Computed values

At the PBEsol+D3 level, ZnSiSe3 (R-3) shows an electron effective mass of 0.09 m_e. At the r²SCAN level, NiSn4 intermetallic (Fmmm) shows a computed band gap of 0.00 eV.